Computed values

| Compound | Symmetry | Case | Theory | Density of states within about 0.4 eV of the Fermi energy [states/eV per atom] |
|---|---|---|---|---|
| NbMoSe3Te | No. 156 | neutral Mo-on-Se antisite defect (site 2 of 3), under +0.8% of biaxial strain in the (0001) plane (on the ordered crystal's own axes), 24-atom cell | rev-vdW-DF2 | 0.304 |
| CoTe2 | No. 58 | neutral H interstitial, 24-atom cell | PBEsol | 0.720 |